Calculated properties

Q: What does r²SCAN+rVV10 + harmonic transition-state theory on rescaled rev-vdW-DF2 geometries and vibrations give for outward C diffusion at IrSi(011) (Si-terminated) (axes b < a < c, 1.3 C atoms/nm², from its most stable site 2.15 to 4.3 Å deep to that up to 2.15 Å deep) (remark: not checked against measurements; a whole plane shifted sideways, so it may depend on the slab's size)?
A: The log₁₀(k/s⁻¹) at 200 °C is -4.7, the log₁₀(k/s⁻¹) at 300 °C is -1.6 and the log₁₀(k/s⁻¹) at 400 °C is 0.6.

Task: estimate the ωB97M-V//ωB97X-D3(BJ) result for the gas-phase ion-pair formation e⁻ + HfCpH3 → HfH3⁺ + Cp⁻ + e⁻ (remark: not checked against measurements).
Answer: thermodynamic threshold energy at 0 K 10.52 eV

Task: estimate the hybrid DFT (HSE06) result for a defect pair of the Mg vacancy and the Mg vacancy in rock-salt MgO (charge -2, spin 1, about D2h symmetry, nucleus: O with 4 Mg at 2.04 to 2.11 Å, with the most spin, mean of 2 alike).
Answer: PAW-sphere p spin population of the atom 0.657 electrons

Q: What does a collision-limit estimate on CCSD(T)//PBE0-D3(BJ) give for the gas-phase reaction [LuF3]2 → 2 LuF3 (remark: not checked against measurements)?
A: The upper-bound log10 k(p→∞) at 200 °C, with k in s⁻¹ is -11.6, the upper-bound log10 k(p→∞) at 300 °C, with k in s⁻¹ is -6.3 and the upper-bound log10 k(p→∞) at 400 °C, with k in s⁻¹ is -2.6.

Task: estimate the PBEsol on r²SCAN+rVV10 geometries result for rutile TiO2 with 1 Ba for Ti and 2 F for O in 8 formula units (lowest arrangement found, stress-free, space group Imm2, the ideal rutile cell's axes a ≤ b) (remark: this method missed its lab check; the rutile cell is partly reconstructed).
Answer: clamped-ion permittivity ε∞,a 5.36, high-frequency dielectric constant along b 5.36 and optical-frequency dielectric constant for E ∥ c 5.59

Q: What does r²SCAN+rVV10 give for one H2 molecule in amorphous phase of Al2O3 (energetically preferred site in one glass model, centered 2.5 Å from the nearest atom of the unperturbed network, closest approach H–O at 2.28 Å, guest at rest) (remark: a learned potential made the glass)?
A: The highest harmonic normal-mode frequency of the gas species with the glass network fixed is 4380 cm^-1, the 2nd highest harmonic frequency of the guest (host atoms fixed) is 600 cm^-1, the harmonic vibrational frequency of the guest's 3rd highest mode with the glass atoms frozen is 480 cm^-1, the rigid-host harmonic frequency ω of guest mode 4 (in descending order of frequency) is 410 cm^-1, the rigid-host harmonic frequency ω of guest mode 5 (in descending order of frequency) is 360 cm^-1 and the rigid-host harmonic frequency ω of guest mode 6 (in descending order of frequency) is 320 cm^-1.

Q: What does detailed balance with unit sticking on r²SCAN+rVV10//rev-vdW-DF2 give for TaH3Cp2 adsorbed on Si-terminated TaSi2(10-12) (remark: the same calculation in rev-vdW-DF2 missed its lab check on binding energies)?
A: The log10 k_des(200 °C) in s⁻¹ is 1.8, the log10 k_des(300 °C) in s⁻¹ is 4.6 and the log10 k_des(400 °C) in s⁻¹ is 6.4.

Task: estimate the PBE0-D3(BJ)/SMD//B3LYP-D4 result for the aqueous cleavage of the Si-H bond of SiH(SiH3)2-H (a cluster model of silicon) by NH2O⁻ (3 further explicit waters, etchant at 1 mol/L, associative path) (remark: this method missed its lab check).
Answer: Gibbs free energy barrier at 25 °C (largest rise from the reactants or any preceding minimum) 70.4 kJ/mol and log10 of the Eyring rate constant per bond (s⁻¹) at 25 °C and 1 M etchant 0.5

Task: estimate the PBEsol ΔSCF on r²SCAN geometries result for a defect pair of Mg substituting for Zn and Sn substituting for In in monoclinic InGaZnO4 (P2/m) (Ga and Zn ordered in rows, charge +1, on the In site with 6 O at 2.17 to 2.23 Å, atom: Sn with 6 O at 2.08 to 2.13 Å, part of the defect) (remark: such values missed their lab check, which had only other elements).
Answer: Sn 3d binding energy minus that of tin substituting for gallium in charge state +1 -0.28 eV

Q: What does ωB97M-V//ωB97X-D3(BJ) give for gaseous Co(PF3)2⁻ (anion of: bis(trifluorophosphine)cobalt) (remark: a ground state's spin is unsure; spin-contaminated)?
A: The 2S+1 (ground state) is 1.

Task: estimate the B2GP-PLYP-D3(BJ)//ωB97X-D3(BJ) result for gaseous ZrCl3(OtBu) (name: (tert-butoxo)trichlorozirconium) (remark: not checked against measurements).
Answer: vertical ionization energy 10.99 eV, adiabatic ionization energy (AIE) 9.96 eV, vertical electron affinity (VEA) 0.04 eV, electron affinity E(optimized neutral) − E(optimized anion) 0.85 eV and negative-ion vertical detachment energy 1.75 eV

Task: estimate the rev-vdW-DF2 result for Re substituting for Mo adjacent to V_Se in free-standing monolayer 2H-MoSe2 (remark: not checked against measurements).
Answer: formation energy when neutral (from hcp Re, bcc Mo and solid Se) 3.81 eV

Q: What does HISS give for a C vacancy with 4 N in place of 4 Si beside it near the interface of SiO2 on the polar faces of 4H-SiC (Si-face (0001) 4H-SiC under study at interface 1 with SiO2, defect depth 3.8 Å in the 4H-SiC) (remark: one site in one model; includes a wider rearrangement of the stack; the same calculation in HSE06 missed its lab check)?
A: The Fermi level above the 4H-SiC VBM at which charge states +4 and +3 have equal formation energy is 0.20 eV, the Fermi level above the 4H-SiC VBM at which charge states +3 and +2 have equal formation energy is 0.44 eV, the Fermi level above the 4H-SiC VBM at which charge states +2 and +1 have equal formation energy is 1.03 eV, the Fermi level above the 4H-SiC VBM at which charge states +1 and 0 have equal formation energy is 2.30 eV and the Fermi level above the 4H-SiC VBM at which charge states 0 and -1 have equal formation energy is 3.02 eV.

Task: estimate the DFT-PBEsol result for diffusion of the Si self-interstitial along the coincidence interface of Si-terminated CoSi2(111) with Ta-terminated WC-type TaN(0001) (lattices matched 7:12 by surface cells, in-plane rotation 10.9°, TaN lattice strained to fit by -2.2% and -2.2%) (remark: the same calculation in r2SCAN missed its lab check; an idealized interface; may depend on the cell's width; the defect's lowest form includes an antisite, and might come apart).
Answer: energy change on moving the defect from bulk CoSi2 to the boundary (negative if energetically favourable) -0.84 eV

Task: estimate the r²SCAN+rVV10 result for B on Sn's site in free-standing monolayer 1T-SnS2 (remark: such values missed their lab check).
Answer: transition level ε(1-/1+) measured from the VBM 1.27 eV, transition level ε(1-/1+) measured down from the CBM 0.68 eV and charge-state transition energy E(+1/-1) on the absolute vacuum scale -5.84 eV

Q: What does transition-state theory on PBEsol with r²SCAN+rVV10's prefactor give for a single W adatom on uncoated AlN(10-10) (remark: the same calculation in r2SCAN+rVV10 missed its lab check on barriers; assumes that the spin changes freely along the path)?
A: The jump rate per path along the easiest diffusion direction at 25 °C is 7.6 s⁻¹, the jump rate per path along the easiest diffusion direction at 100 °C is 1700 s⁻¹, the jump rate per path along the easiest diffusion direction at 250 °C is 780000 s⁻¹ and the jump rate per path along the easiest diffusion direction at 400 °C is 2.3e+07 s⁻¹.

Task: estimate the DFT (r2SCAN) result for Ag at the Σ7 (321)[-111] STGB of bcc Mo (X_Mo substitutional at the GB, distance to GB plane 1.8 Å, one X atom per 0.93 nm²) (remark: this method missed its lab check).
Answer: segregation energy from substitutional solution in bulk molybdenum (negative when the solute is bound) -0.56 eV

Q: What does RPBE//r²SCAN+rVV10 give for the etch step (*Ge)2SiCl2 + HCl(g) → (*Ge)SiCl3 + *GeH (HCl breaking the Si-Ge back bond; once the site has reacted with 1 HCl) on Si0.5Ge0.5(100)-(2×1):Cl (one Cl per dimer atom) (Si center, neighbors before reaction Cl (2.05 Å), Cl (2.07 Å), Ge (2.40 Å) and Ge (2.41 Å), scission of the 2.41 Å bond, 1.22 nm² cell) (remark: r2SCAN+rVV10 missed its lab check on barriers; includes the strain of a crowded layer; one random arrangement of the alloy; other bonds change too)?
A: The reverse activation energy is 1.04 eV.

Q: What does DFT-PBEsol give for orthorhombic NbNiP2 (Pnma) (structure optimized with r2SCAN, axes chosen so that c > a > b)?
A: The G/A (ballistic) across (111) is 0.308 ×10¹⁵ S/m².

Task: estimate the DFT-PBEsol result for one Ru atom coadsorbed with 0.25 monolayer of C on Rh(111) (remark: the same calculation in r2SCAN+rVV10 missed its lab check on metal adatoms; the adatom is metastable, as it's lower once it enters or rearranges the surface; the added element's arrangement is assumed).
Answer: E_ads (vs. isolated atom, negative = bound) -8.290 eV

Q: What does DFT-PBEsol give for a 4-atom Sn cluster on Ru(0001) (lowest form found, unreacted with the surface) (remark: the same calculation in r2SCAN+rVV10 missed its lab check; the program warned about an electronic state)?
A: The Eb/n relative to isolated gas-phase atoms (positive = bound) is 4.97 eV.

Q: What does RPBE//rev-vdW-DF2 give for surface decomposition of BBB* to B2* + B* on the Si termination of NiSi2(111) (remark: not checked against measurements; the surface itself rearranges)?
A: The ΔrE for separately adsorbed species is 0.94 eV.

Task: estimate the r²SCAN+rVV10 result for monoclinic ZrO2 (P21/c) in which yttrium takes 6.25% of the metal sites by successively filling neighboring metal planes normal to the polar phase's c axis and is compensated by vacancies at 1.56% of the oxygen positions (unstrained Zr30Y2O63 supercell).
Answer: average AIM (Bader) charge of Y 2.21 e, average AIM (Bader) charge of Zr 2.68 e and average AIM (Bader) charge of O -1.35 e

Q: What does r²SCAN+rVV10 on rescaled r²SCAN geometries give for the bound B–vacancy pair, with the vacancy on the C site, in cubic TiC (Fm-3m) (6-fold Ti-coordinated B, relative to the defect-free host, chemical potentials of α-rhombohedral B and pure C) (remark: not checked against measurements)?
A: The solution energy E_sol excluding zero-point energy is 1.33 eV.

Q: What does scalar-relativistic r²SCAN give for a pair of neutral Be and Rb atoms in vacuum (most stable electronic state found, E = 0 for the dissociated atoms) (remark: not checked against measurements)?
A: The interaction energy at a separation of 0.1 Å is 10254.6 eV, the interaction energy at a separation of 0.125 Å is 7095.8 eV, the interaction energy at a separation of 0.15 Å is 5128.5 eV, the interaction energy at a separation of 0.2 Å is 2951.6 eV, the interaction energy at a separation of 0.25 Å is 1887.3 eV and the interaction energy at a separation of 0.3 Å is 1302.6 eV.

Q: What does r²SCAN+rVV10//rev-vdW-DF2 give for CH2CCCCH2 on the Co/Si-terminated (110) surface of CoSi2 (remark: the same calculation in rev-vdW-DF2 missed its lab check)?
A: The adsorption energy E_ads (negative = bound) is -3.72 eV and the formation energy w.r.t. CH4(g) + H2(g) is 6.41 eV.

Task: estimate the r²SCAN on r²SCAN+rVV10 geometries result for one Kr atom in amorphous SiO2 of low density (at one cell's lowest site, centred 3.5 Å from the nearest atom of the undisturbed glass, closest contact Kr to O 3.50 Å) (remark: not checked against measurements; the glass is a bond-switching model).
Answer: binding energy of the dissolved species in the host (free gas as zero, negative if bound) -0.12 eV

Task: estimate the DFT (r2SCAN) result for a Si dangling bond (Si₂Ge back-bonds) near the interface of HfO2/SiO2 with Si0.75Ge0.25(001) strained to the Si lattice (0.4 Å into the Si0.75Ge0.25 from interface 1, the upper (001) face of Si0.75Ge0.25 against SiO2, total charge 0, reaction: Si-H → H in one of that atom's back bonds) (remark: one path at one site in one model; the same calculation in HSE06 missed its lab check).
Answer: Ea,fwd 1.61 eV, reverse activation energy 0.27 eV and reaction energy (negative = exothermic) 1.35 eV

Q: What does DFT (r2SCAN) give for a defect pair of S substituting for N and a H interstitial defect in wurtzite GaN (in the q = 0 charge state) (remark: such values missed their lab check)?
A: The initial-state ΔEB(N 1s) w.r.t. perfect crystal (avg. of 2 atoms at r = 2.0 Å from defect center, lower-valued of 2 site types at this r) is -0.36 eV, the initial-state N 1s core-level shift (CLS, binding-energy scale) from pristine bulk for one atom in the shell 2.0 Å from the defect center, higher in value of the shell's 2 site classes is -0.17 eV, the initial-state N 1s core-level binding-energy shift relative to the perfect crystal (single atom 3.7 Å from the defect center, lower value of the 2 inequivalent sites at that distance) is -0.37 eV and the nitrogen 1s initial-state chemical shift in binding energy, referenced to the perfect lattice and averaged over the 2 atoms in the higher-valued of 2 distinct sets lying 3.7 Å from the centre of the defect is -0.20 eV.

Q: What does binary-encounter-Bethe (BEB) theory on Hartree-Fock orbitals with an ωB97M-V threshold give for gaseous GeMe3(acac) (name: (acetylacetonato)trimethylgermane) (remark: not checked against measurements)?
A: The total electron-impact ionization cross section Q_ion(10 eV) is 0.280 Å², the total electron-impact ionization cross section Q_ion(12 eV) is 0.909 Å², the total electron-impact ionization cross section Q_ion(15 eV) is 2.57 Å², the total electron-impact ionization cross section Q_ion(20 eV) is 7.98 Å², the total electron-impact ionization cross section Q_ion(30 eV) is 16.4 Å² and the total electron-impact ionization cross section Q_ion(50 eV) is 23.7 Å².

Q: What does r²SCAN+rVV10 give for tetragonal (P42/nmc) Hf0.5Zr0.5O2 with Gd on 6.25% of the cation sites and compensating vacancies on 1.56% of the O sites (clamped to the polar phase's (111) plane at -2% biaxial strain, in its own lowest orientation, one quasi-random Hf15Zr15Gd2O63 cell) (remark: the tetragonal cell is distorted, and is tetragonal only on average)?
A: The density is 8.239 g cm⁻³ and the effective polar-mode frequency is 264 cm^-1.

Q: What does DFT (r2SCAN) give for the γ-line for a rigid shift of 1/3[-12-10] on the (10-10) plane of hexagonal BeO (P6_3mc) (slip between the closely spaced atomic planes, d = 0.78 Å)?
A: The length of the slip vector, b is 2.691 angstrom.